Calculated properties

* orthorhombic NbTaCN (Pmm2), superlattice with 2/2 periodicity: MACE-MPA-0 (machine-learned potential) formation energy per atom -0.6 eV per atom